DFT results

Formula; Case; Functional; Remark; log K for binding at 25 °C
[Co(C3H4N2)(H2O)5]^3+ + C3H4N2 <=> [Co(C3H4N2)2(H2O)4]^3+ + H2O (aqueous); ligand, in any protonation state: pyrazole; r²SCAN-D4/SMD//B3LYP-D4 with 12 explicit outer waters; "the same calculation in ωB97M-V/SMD missed its lab check; the method's mean absolute error on like measurements is 2.9 log units"; 6.7
ligand substitution [Pt(CH3N5)(OH)(H2O)2]⁺ + CH2N5⁻ → [Pt(CH2N5)2(H2O)2] + H2O in aqueous solution; ligand, in any protonation state: 5-aminotetrazolate; PBE0-D3(BJ)/SMD//B3LYP-D4 with no outer waters; "the same calculation in ωB97M-V/SMD missed its lab check; the method's mean absolute error on like measurements is 10.0 log units"; 14.7
ligand exchange in water (C6H18N4 + [Ga(H2O)6]³⁺ ⇌ [Ga(C6H19N4)(OH)(H2O)2]³⁺ + 3 H2O); ligand, in any protonation state: triethylenetetramine; LC-ωPBE-D3(BJ)/SMD//B3LYP-D4 with no outer waters; "the same calculation in ωB97M-V/SMD missed its lab check; the method's mean absolute error on like measurements is 10.4 log units"; 40.3
the aqueous equilibrium [Cu(C2H3O2)2]⁻ + C2H3O2⁻ ⇌ [Cu(C2H3O2)3]²⁻; ligand, in any protonation state: acetate; r²SCAN-D4/SMD//B3LYP-D4 with 12 explicit outer waters; "the same calculation in ωB97M-V/SMD missed its lab check; the method's mean absolute error on like measurements is 2.9 log units"; 0.8